According to r²SCAN, Ru4Ge3Si (R3, No. 146) (-2.25% biaxial strain in the (0001) plane, other dimensions held) has a strain energy of 23.14 meV atom⁻¹ and a mean in-plane stress σ_∥ (positive = tensile) of -12.20 GPa.